r2SCAN predicts that Pca2₁ ZrO₂ with 6.25% Mg on cation sites, compensated by vacancies on 3.12% of O sites (stress-free, one Zr₃₀Mg₂O₆₂ SQS, homogeneous ferroelectric reversal along the tetragonal-mediated path) (remark: the same calculation in r2SCAN+rVV10 missed its lab check; real films switch at far lower fields) has an intrinsic coercive field from the path's steepest slope (forward) of 4.3 MV/cm and an intrinsic coercive field from the path's steepest slope (backward) of 5.0 MV/cm.
CCSD(T)//ωB97X-D3(BJ) predicts that dissociative electron attachment to gas-phase ZrCl₂(OH) producing ZrCl₂⁻ and OH (remark: not checked against measurements) has a thermochemical threshold energy at 0 K of 4.19 eV.
r2SCAN on r2SCAN+rVV10 geometries gives N_O at the 180° domain wall on (110) in polar orthorhombic Hf₀.₅Zr₀.₅O₂ (space group Pca2_1) (with the tetragonal pattern reversed and the polar layers in register, cations ordered in planes that alternate along c, charge -1, defect at (0.25, 0.25, 0.25) of the non-polar parent's cell, 4-fold O site, one defect per 74 Å² of wall) (remark: not checked against measurements; uncorrected for its images' field, which can attract the wall) a binding energy to the wall (positive if they attract) of -0.012 eV and a size of its energy difference between the two domains of 0.021 eV.
r2SCAN-D4//ωB97X-D3(BJ) gives cleavage of the GeH₂–AsH₃ bond in gas-phase GeH₂(AsH₃) (remark: not checked against measurements) a bond dissociation energy at 0 K of 0.82 eV.
RPBE on r2SCAN+rVV10 geometries predicts that single In atom on suspended 1H-MoS₂ monolayer with a 21.8° 5-7 tilt grain boundary having Mo-Mo bonds (remark: the same calculation in r2SCAN+rVV10 missed its lab check) has a binding energy (at its deepest site, against the free atom, positive if bound) of 2.00 eV, an energy relative to the free atom (at the transition state for passing through) of 1.60 eV, an energy relative to an adatom on the pristine sheet (at its deepest site) of -1.33 eV and an energy relative to an adatom on the pristine sheet (at the transition state for passing through) of 2.27 eV.
HSE06 gives Ge on Mg's site in rutile MgF2 (P42/mnm) (remark: the host's gap may be too narrow) a transition level above valence band (+2/0) of 4.52 eV, a transition level below conduction band (+2/0) of 4.95 eV, a transition level above valence band (0/-1) of 8.92 eV and a transition level below conduction band (0/-1) of 0.55 eV.
transition-state theory on optB88-vdW//r2SCAN+rVV10 gives the reaction O-H* + Hf(OtBu)4 → O-Hf(OtBu)3* + tBuOH (Hf(OtBu)4 = tetrakis(tert-butoxo)hafnium) on hydroxylated m-ZrO₂(-111) with 4.5 × 10¹⁴ bridging OH/cm² (in-plane cell area 1.33 nm², pressure of the gas 10 Pa) (remark: r2SCAN+rVV10 missed its lab check on sticking probabilities; includes a rearrangement of the surface) a log10 of the net rate per site in s⁻¹, ignoring competing reactions (150 °C) of 4.1, a log10 of the net rate per site in s⁻¹, ignoring competing reactions (250 °C) of 4.0, a log10 of the net rate per site in s⁻¹, ignoring competing reactions (350 °C) of 4.0 and a log10 of the net rate per site in s⁻¹, ignoring competing reactions (450 °C) of 4.0.
rev-vdW-DF2//r2SCAN+rVV10 predicts that the reaction Al* + 3 F* → AlF3(g) at the added Al atom (originally bonded to 5 F) on α-AlF₃(01-12) with a single AlF₃ ad-unit (1.92 nm² supercell) (remark: not checked against measurements) has a desorption energy of the etch product of 2.85 eV.
rev-vdW-DF2 gives the band of the bend of SiH bonded to three Si (4 modes per cell) at the reacting site before the step SiH3* → SiH* + H2(g) (at two bonded surface atoms (Ge-SiH3 and Ge-H)) on otherwise H-covered Si(110) (1.3 nm² cell) a harmonic wavenumber (intensity-weighted mean) of 606 cm-1.
r2SCAN+rVV10 gives a full inhibitor layer of benzotriazole (bound by benzotriazole + OH* → C6H4N3* + H2O) on amorphous SiO₂ surface bearing 4.1 OH groups per nm² (1.45 nm² surface unit cell, packing density 2.1 molecules/nm²) (remark: one patch of a glass that a learned potential made; the full layer is unfavourable at 200 °C and 100 Pa; the slab has a lower form) a highest occupied level of the slab (relative to vacuum) of -5.72 eV and a lowest unoccupied level of the slab (relative to vacuum) of -2.69 eV.
LAK on r2SCAN geometries predicts that an O atom (bonded to 1 In, 1 Ga and 1 Zn; 3.18 Å from the defect) at an O vacancy (charge 0; the missing O was bonded to 1 In, 1 Ga and 2 Zn; nearest metals Zn at 1.8 Å, Ga at 2.1 Å, In at 2.5 Å, Zn at 2.6 Å and Zn at 2.9 Å) in In-Ga-Zn oxide (amorphous, 1:1:2 metal atomic ratio) (remark: such values missed their lab check; a learned potential made the glass) has a quadrupole coupling C_Q of ¹⁷O of 4.20 MHz.
HSE06-D3(BJ)//r2SCAN+rVV10 predicts that a neutral Al atom on Ga's site in clean β2(2×4) reconstruction of GaAs(001) (2.55 nm² supercell) (remark: r2SCAN+rVV10 missed its lab check) has a segregation energy from the sixth atomic layer to the second atomic layer (a fourfold site) (negative if favourable) of 0.01 eV, a segregation energy from the sixth atomic layer to the second atomic layer (a threefold site) (negative if favourable) of 0.26 eV and a segregation energy from the sixth atomic layer to the fourth atomic layer (negative if favourable) of 0.00 eV.
r2SCAN predicts that an unsupported (110) film with a thickness of 0.45 nm, made of cubic Mo (No. 229) (2 ML, T = 300 K, I ∥ [001]) (remark: not checked against measurements) has a ballistic conductance per width (Fermi level shifted by -0.2 eV) of 10.9 G₀/nm, a ballistic conductance per width (Fermi level shifted by -0.1 eV) of 11.0 G₀/nm, a ballistic conductance per width (Fermi level shifted by +0.1 eV) of 10.8 G₀/nm and a ballistic conductance per width (Fermi level shifted by +0.2 eV) of 11.1 G₀/nm.
harmonic transition-state theory on RPBE//rev-vdW-DF2 predicts that the reaction of surface-bound Mo(NH)I₃ with one hydrogen adatom that leaves Mo(NH)I₂ and HI adsorbed on the Mo/N-terminated (001) face of beta-phase Mo₂N (remark: the program warned about an electronic state; close to its periodic image, so may depend on the cell's size; only an estimate, as no saddle converged) has a log10 of the forward rate constant in s⁻¹ (200 °C, per site at unit coverages) of -12.8, a log10 of the forward rate constant in s⁻¹ (300 °C, per site at unit coverages) of -8.2, a log10 of the forward rate constant in s⁻¹ (400 °C, per site at unit coverages) of -5.1 and a log10 of the backward rate constant in s⁻¹ (300 °C, per site at unit coverages) of 5.7.
HISS gives Zn at an interstitial site (Znᵢ) in diamond-cubic Ge (No. 227) (total magnetic moment 0 μB for q = +2 and 1 μB for q = +1) a mass-weighted displacement ΔQ between the charge states (+2/+1) of 0.53 amu^½ Å and a largest displacement of an atom between the charge states (+2/+1) of 0.01 Å.
harmonic transition-state theory on RPBE//rev-vdW-DF2 predicts that the reaction TiCpCl2* → TiCpCl* + Cl* on N/Ti-terminated TiN(100) has a log10 of the forward rate constant in s⁻¹ (200 °C) of 5.3, a log10 of the forward rate constant in s⁻¹ (300 °C) of 6.7, a log10 of the forward rate constant in s⁻¹ (400 °C) of 7.6 and a log10 of the backward rate constant in s⁻¹ (300 °C, per site at unit coverages) of 9.3.